First-principles data

Task: estimate the r²SCAN result for the (0 1 0) facet of monoclinic FeNiLaCaO₆ in Pc.
Answer: specific surface energy 1.23 J m-2

Q: What does r2SCAN+rVV10 give for hexagonal GeSb₂Te₄ in R3̄m?
A: The K_0 is 34 GPa.